First-principles data

At the DD-PBE0 on HSE06 geometries level, a nearest-neighbor N<sub>O</sub>–Zn<sub>Ga</sub> pair in indium gallium zinc oxide [P2/m] (Ga and Zn ordered in rows, charge +1, spin 1/2, on the O site with 2 Ga and 2 Zn at a mean 1.99 Å, about Cs symmetry, nucleus: In with 5 O at 2.10 to 2.17 Å, 4.1 Å from the atom with the most spin, mean of 2 alike) (remark: this charge is never the stable one; the isotropic part lacks core polarization) shows an isotropic ¹¹⁵In hyperfine coupling a of -6.53 MHz and an axial ¹¹⁵In hyperfine coupling b (A∥ = a + 2b) of 0.65 MHz.

According to HSE, a nearest-neighbor Ga<sub>In</sub>–V<sub>In</sub> pair in bixbyite diindium trioxide (charge 0, spin 1/2, on the In site with 6 O at a mean 2.19 Å and the In site with 6 O at a mean 2.19 Å, about C1 symmetry, nucleus: In with 6 O at 2.13 to 2.45 Å, 2.45 Å from the atom with the most spin) (remark: the isotropic part lacks core polarization) has an isotropic ¹¹⁵In hyperfine coupling a of -32.0 MHz and an axial ¹¹⁵In hyperfine coupling b (A∥ = a + 2b) of 0.60 MHz.

At the DD-PBE0 on HSE06 geometries level, V<sub>P</sub> in ZB indium monophosphide (charge +2, spin 1/2, about C3v symmetry, nucleus: In with 4 P at 2.55 to 2.59 Å, 3.98 Å from the atom with the most spin, mean of 6 alike) (remark: this charge is never the stable one; the isotropic part lacks core polarization) shows an isotropic ¹¹⁵In hyperfine coupling a of 32.6 MHz and an axial ¹¹⁵In hyperfine coupling b (A∥ = a + 2b) of 2.10 MHz.